r2SCAN+rVV10 run on amorphous SiO2 surface bearing 4.1 Si-CH3 groups per square nanometer, etch step (*O)3Si(CH3) + HF(g) → (*O)2SiF(CH3) + *OH (HF breaking the Si-O back bond), Si center with bond distances of 1.61, 1.64 and 1.66 Å to O and 1.84 Å to C before reaction, 1.66 Å bond cleaved, 1.45 nm² simulation cell (remark: one patch of a glass that a learned potential made; one site of one small amorphous model; charges from the smooth valence density) finished: combined Bader charge at the saddle point of the atoms originally in the gas phase = -0.11 e